interstitial H in amorphous In-Zn-O with an In/Zn atomic ratio of 2/1, 168-atom supercell, sample 8, E_F at the CBM, referenced to ½H₂ by r2SCAN meta-GGA (remark: a learned potential made the glass; not checked against measurements) -> defect formation energy at the lowest-energy site (q = -1, only the hydride counted for q = -1) 1.19 eV
freestanding (001)-oriented HfO₂ thin film 3 cation layers thick, cut from the ferroelectric orthorhombic Pca2_1 phase, polar along c, both faces bare by r²SCAN+rVV10 (remark: not checked against measurements; it may have no barrier to the lower form; only metastable; the k-mesh can miss a band edge) -> surface ionization energy at the positive end of the polarization 4.60 eV, IP (P⁻ surface) 7.22 eV, electron affinity of the positive polar surface 2.39 eV, electron affinity of the negative polar surface 5.02 eV, calculated electronic band gap (counting any surface states) 2.20 eV
Mo thermal ALD on Mo(110) with MoO₂Cl₂ as the precursor and (CH₃)₃CNH₂ as the co-reactant, doses: 10 Pa for 2 s then 100 Pa for 10 s, with 5 s purges by a mean-field microkinetic model on r²SCAN+rVV10//rev-vdW-DF2 (worse than guessing on published processes) (remark: this model missed its lab check; saturation is unsure, as dense layers rebuild the surface; no growth of Mo, with solid MoO2 favoured; that may be false, as this functional puts deposition too far uphill) -> net per-cycle Mo growth at 300 °C 0.00 atoms/nm², net per-cycle Mo growth at 400 °C 0.00 atoms/nm²
the aqueous equilibrium [ZnF(H2O)5]⁺ ⇌ [ZnF(OH)(H2O)3] + H2O + H⁺ by ωB97M-V/SMD//B3LYP-D4 with no outer waters and a literature proton hydration energy (remark: this method missed its lab check; the method's mean absolute error on like measurements is 4.1 log units) -> pKa value at 25 °C 7.6, standard Gibbs energy of reaction (Δ_rG°) at 25 °C 43.1 kJ/mol
the reaction AlFI* → AlF* + I* on Al-terminated Al3Ti(110) by harmonic transition-state theory on r²SCAN+rVV10//rev-vdW-DF2 (remark: the same calculation in rev-vdW-DF2 missed its lab check on barriers) -> log₁₀ of the forward rate constant k_f (s⁻¹) at 200 °C 10.2, log₁₀ of the forward rate constant k_f (s⁻¹) at 300 °C 10.7, log₁₀ of the forward rate constant k_f (s⁻¹) at 400 °C 11.0, log10(k_rev/s⁻¹) at 300 °C, per site at unit coverages 12.7
CO adsorbed on the Si-precovered (15.4 nm⁻²), Co/Si-terminated (100) surface of CoSi, supercell area of 1.17 nm² by r²SCAN+rVV10//rev-vdW-DF2 (remark: the same calculation in rev-vdW-DF2 missed its lab check on clean surfaces; the slab's lower magnetic state isn't used) -> surface binding energy of the adsorbate, E_b (negative if bound) -0.93 eV, change in adsorption energy relative to the clean surface (positive = weaker binding) 1.33 eV
bare TiN(100), intact adsorbed HfCl4, coverage 0.86 per nm² by r²SCAN on r²SCAN+rVV10 geometries -> electron work function (EWF) with adsorbate 3.64 eV
Na–Zr pair (neutral atoms, isolated), ΔE = E_pair − ΣE_atom, lowest electronic state identified by scalar-relativistic r²SCAN (remark: not checked against measurements; r2SCAN's free Zr atom has a configuration that isn't the lowest in CCSD(T)) -> two-body interaction energy at 0.8 Å separation 184.5 eV, two-body interaction energy at 0.9 Å separation 121.1 eV, two-body interaction energy at 1 Å separation 82.78 eV, two-body interaction energy at 1.1 Å separation 57.55 eV, two-body interaction energy at 1.2 Å separation 39.67 eV, two-body interaction energy at 1.3 Å separation 27.19 eV
gaseous HfCp2(OH)2, name: bis(cyclopentadienyl)dihydroxohafnium by ωB97X-D3(BJ) -> distance from the Hf centre to the nearest ligand C atom 2.519 angstrom, longest Hf(center)–C(ligand) distance 2.542 angstrom, centre-to-ligand Hf–O distance 1.996 angstrom, θ(Cp-Hf-Cp) 129 °, Cp-Hf-O angle (min.) 103 °, Cp-Hf-O angle (max.) 108 °
*CNH → *CN + *H on the Al/Sc-terminated Al₃Sc(111) facet by harmonic transition-state theory on rev-vdW-DF2 (remark: this method missed its lab check on barriers; the surface itself rearranges) -> log10(k_rev/s⁻¹) at 300 °C, per site at unit coverages 1.1
O-site Cl in amorphous In-Ga mixed oxide ([In]:[Ga] = 2:1), E_F = E_CBM, μ referenced to ½Cl₂ and ½O₂ by HISS (remark: a learned potential made the glass; not checked against measurements; some sites trap no further electrons) -> standard deviation of the defect formation energy across sites (q = +1) 0.37 eV
reaction Ir(cod)(Cp)* → Ir(cyclo[CCH2CH2CHCHCH2CH2CH])(Cp)* + H* on Ir(211), cod: 1,5-cyclooctadiene by rev-vdW-DF2 (remark: this method missed its lab check) -> E_a from the adsorbed reactant 0.34 eV, transition-state energy relative to the gas-phase reactant -1.84 eV
reaction CoCp(CO)2(g) + Si2H6(g) → CoSi2(s) + 5/2 C2H2(g) + 2 CO(g) + 3 H2(g) by r²SCAN+rVV10//rev-vdW-DF2 (remark: this method missed its lab check, putting depositions too far uphill) -> reaction energy from total electronic energies 5.44 eV, ΔG at 200 °C with each gas at 1 bar 1.50 eV, ΔG at 300 °C with each gas at 1 bar 0.77 eV, ΔG at 400 °C with each gas at 1 bar 0.03 eV
CoCp(CO)2 adsorbed on hydroxylated hexagonal La2O3(0001), with 10.0 OH per nm², coverage 0.83 per nm², intact by r²SCAN+rVV10 (remark: one of several forms of this termination; the surface is metastable, as it has a lower form; a bond of the surface opens) -> net Bader charge of the adsorbate -0.29 e, change in vacuum level on adsorption 0.72 eV
gas-phase reaction ZrCp(NMe2)3 + NH3 → Zr(NH2)(NMe2)3 + CpH by ωB97M(2)//PBE0-D3(BJ) (remark: not checked against measurements; the barrier from the reactants' complex may be much higher) -> ΔH‡ (298 K), one step, relative to separated reactants 137.7 kJ/mol
atomic H adsorbed on Rh(111) precovered with 4.0 N per nm², 1.01 nm² cell by optB88-vdW//rev-vdW-DF2 (remark: the same calculation in rev-vdW-DF2 missed its lab check on clean surfaces) -> E_form (ref. H₂(g)) -0.31 eV, change in adsorption energy relative to the clean surface (positive = weaker binding) 0.15 eV
free-standing wz-ZnO(10-10) (bulk space group P6_3mc, thickness of 6 cation layers), in-plane lattice: relaxed, reference area: as cut, surfaces: bare by one-shot HSE06 on r²SCAN+rVV10 orbitals and geometries (remark: this method missed its lab check; the k-mesh can miss a band edge) -> bulk-referenced ionization potential (average of the two surfaces) 7.29 eV
amorphous SiC:H dielectric whose H atomic fraction is 42% (represented by Si₄₀C₄₄H₆₀), reaction Si-C + H2 → Si-H + H-C of one molecule with one Si-C bond, at one 1.94 Å bond picked for a low transition state, with the attacked Si bonded to 3 C and 1 Si, and the leaving C to 1 H and 3 Si at angles of 105°, 111° and 112° to the bond, at the transition state by r²SCAN+rVV10 (remark: the glass is a bond-switching model; other bonds change too) -> QTAIM charge of the attacked Si center 2.06 e, QTAIM charge of the leaving C atom -1.81 e, AIM charge on the attacking hydrogen atom from the reactant molecule -0.37 e, partial charge (Bader) on the transferred H 0.08 e
surface reaction CH₃CHCH_ads → CH₃CCH_ads + H_ads on single-crystal Ru(10-15) by r²SCAN+rVV10//rev-vdW-DF2 (remark: the same calculation in rev-vdW-DF2 missed its lab check) -> E_a from the adsorbed reactant 0.15 eV
amorphous Ga-Zn oxide (Ga:Zn = 5:1), Ga atom (neighbours O at 1.78, 1.80 and 1.83 Å; nearest metal Ga at 2.77 Å; 1.9 Å from the defect) with the most spin in its sphere at an O vacancy (charge +1; the missing O was bonded to 2 Ga and 1 Zn; nearest metals Ga at 1.9 Å, Ga at 1.9 Å, Zn at 2.6 Å, Ga at 3.1 Å and Ga at 3.3 Å) by r2SCAN meta-GGA (remark: a learned potential made the glass; this form is never the stable one in HSE06) -> s-channel spin population in the atom's projector augmented-wave sphere 0.037 electrons, p-projected spin density integrated over the atomic PAW sphere 0.084 electrons, d-orbital spin population in the atom's PAW sphere 0.018 electrons
reaction [Co(H₂O)₆]²⁺ + C₆H₅N₃ ⇌ [Co(C₆H₅N₃)(H₂O)₅]²⁺ + H₂O in aqueous solution, ligand, in any protonation state: benzotriazole by ωB97M-V/SMD//B3LYP-D4 with no outer waters (remark: this method missed its lab check; the method's mean absolute error on like measurements is 8.1 log units) -> common logarithm of the equilibrium binding constant at 25 °C 0.5, standard Gibbs energy of reaction (Δ_rG°) at 25 °C -2.9 kJ/mol
near-interface Si dangling bond with two O and one Si back-bonds at SiO₂ on Si(111), 1.4 Å into the amorphous SiO2 from interface 1, total charge 0, reaction: Si• + NH3 → Si-NH2 + H by r²SCAN+rVV10 (remark: one path at one site in one model; the released atom ends up bonded, not free; an end point may not be fully relaxed; more than one step, with one saddle converged; not checked against measurements) -> TS energy referenced to the separated reactants, neutral dangling bond and gas-phase NH₃ -0.12 eV
Ru in place of one Si atom 2.5 Å below the Si-terminated tetragonal WSi2(112) surface by r²SCAN+rVV10 on rescaled rev-vdW-DF2 geometries (remark: the same calculation in rev-vdW-DF2 missed its lab check on pure metals) -> substitution energy of Ru for Si relative to bulk Ru and bulk Si 1.98 eV, E_seg (vs. equivalent site 4.4 Å deep, negative when this site is preferred) -0.61 eV
H interstitial in amorphous Ga₂O₃, 180-atom supercell, sample 8, E_F at the CBM, referenced to ½H₂ by HSE06 hybrid DFT (remark: a learned potential made the glass; the activation energy is too high, to judge by measurements) -> formation energy of the most stable site plus percolation barrier for migration, charge +1 1.28 eV